Simulation summary

* CdSnPAs [R3m]: PET-OMAD-S (machine-learned potential) lowest q = 0 optical phonon frequency ν_opt (minus sign if imaginary) 37.07 cm⁻¹
* La2NiSnO6 [P21/c]: CHGNet 0.3.0 (machine-learned potential) lowest q = 0 optical phonon frequency ν_opt (minus sign if imaginary) 64.77 cm⁻¹
* TiSiC2 [P63mc]: DFT-PBEsol lowest q = 0 optical phonon frequency ν_opt (minus sign if imaginary) 103.1 cm⁻¹
* trigonal Al₂Ni₂CoTi [P3m1, trigonal]: SevenNet-0 (machine-learned potential) lowest q = 0 optical phonon frequency ν_opt (minus sign if imaginary) 95.19 cm⁻¹
* RbTiPBr2 [P-6m2]: DFT-PBEsol lowest q = 0 optical phonon frequency ν_opt (minus sign if imaginary) 67.48 cm⁻¹
* tetragonal Co₂HfSi [P4/mmm, tetragonal]: PET-OMat-S (machine-learned potential) lowest q = 0 optical phonon frequency ν_opt (minus sign if imaginary) 120.4 cm⁻¹
* orthorhombic ordered Ga₀.₂Al₀.₈As [Imm2, orthorhombic]: DFT-PBEsol lowest q = 0 optical phonon frequency ν_opt (minus sign if imaginary) 66.17 cm⁻¹
* monoclinic PtSnS₄ [P2/m, monoclinic]: PET-OMat-S+D3(BJ) (machine-learned potential) lowest q = 0 optical phonon frequency ν_opt (minus sign if imaginary) 102.0 cm⁻¹